{"formula": "gaseous Ir(C2H5)Cl2", "xc": "r2SCAN-D4//ωB97X-D3(BJ)", "remark": "a species has a lower, rearranged form; strong spin-orbit coupling is left out", "ΔE(triplet → singlet) [kJ mol⁻¹]": 24.4}
{"formula": "reactant complex of the gas-phase reaction MoO2Br2 + SiH(OSiH3)3 → MoO2(Si(OSiH3)3)Br + HBr", "case": "singlet; second reactant: a molecular model of a hydride; surface modeled: silica", "xc": "ωB97X-D3(BJ)", "hydrogen–bromine distance for the bond that the reaction forms [angstrom]": 4.17, "MBO(H–Br) for the bond formed during the reaction": 0.00}
{"formula": "amorphous indium gallium oxide with an atomic In:Ga ratio of 1:2", "case": "Ga atom (bonded to 5 O; to 4 O without the defect; 3.21 Å from the defect) at an O vacancy (charge 0; the missing O was bonded to 1 In and 2 Ga; nearest metals Ga at 1.6 Å, Ga at 1.8 Å, In at 2.2 Å, Ga at 3.2 Å and Ga at 3.5 Å)", "xc": "LAK on r2SCAN geometries", "remark": "such values missed their lab check; a learned potential made the glass", "⁷¹Ga quadrupole coupling constant (C_Q) [MHz]": 16.7}
{"formula": "amorphous InGaZnO_x (In/Ga/Zn molar ratio 10/1/1)", "case": "H atom (neighbours Zn at 1.75 Å (which has 4 O), In at 2.23 Å (5 O); nearest O at 2.20 and 2.45 Å) with the most spin in its sphere at interstitial H (charge 0; as H on metal; nearest metals Zn at 1.7 Å, In at 2.2 Å, In at 2.8 Å, In at 3.0 Å and Ga at 3.2 Å)", "xc": "DFT-r2SCAN", "remark": "a learned potential made the glass; the structure isn't a minimum in HSE06; this form is never the stable one in HSE06", "s-orbital spin population in the atom's PAW sphere [electrons]": 0.204}
{"formula": "surface step SiCl₂OC(CH₃)(CHC(CH₃)(O))* → SiClOC(CH₃)(CHC(CH₃)(O))* + Cl* on the Si-terminated CoSi₂(111) surface", "xc": "rev-vdW-DF2", "TS Si···Cl distance (bond cleavage) [angstrom]": 3.09, "imaginary frequency of the transition state (magnitude, rigid slab) [cm-1]": 11, "q_Bader(ads) at the TS [e]": -1.68, "zero-point vibrational energy correction to the forward reaction barrier [eV]": 0.00}
{"formula": "interstitial O in a stack of amorphous HfO₂ sandwiched between Ti₃AlC(001) electrodes", "case": "at interface 1, 1.2 Å away from the last atomic plane of the electrode, 7.2×10¹³ cm⁻²", "xc": "LAK", "remark": "one site in one model", "electron transfer to the electrode from the defect (QTAIM/Bader), number of electrons": -1.10, "Bader partial charge of O [e]": -1.51}
{"formula": "polar orthorhombic (Pca21) HfO₂ with Ce on 6.25% of the cation sites", "case": "film orientation (001), biaxial strain -2%, one Hf₃₀Ce₂O₆₄ SQS, switching path: uniform, polar ↔ spacer layer swap", "xc": "r2SCAN+rVV10", "remark": "this method missed its lab check; real films switch at far lower fields", "intrinsic switching field from the maximum slope of the energy path, forward [MV/cm]": 18.0, "intrinsic coercive field from max. dE/dP along the path, backward switching [MV/cm]": 17.8}
{"formula": "CpH adsorbed on Si-terminated hexagonal MoSi2(10-11)", "xc": "rev-vdW-DF2", "remark": "this method missed its lab check on binding energies", "ΔG of adsorption at 200 °C and a pressure of 10 Pa, harmonic adsorbate model [eV]": 0.05, "ΔG of adsorption at 300 °C and a pressure of 10 Pa, harmonic adsorbate model [eV]": 0.32, "ΔG of adsorption at 400 °C and a pressure of 10 Pa, harmonic adsorbate model [eV]": 0.59}